Task: estimate the PBE+SOC result for cubic RbCdF3 (strained +1.5% in shear between [001] and [110]) (remark: doubtful).
Answer: hole mass (harmonic mean over directions) 1.035 m_e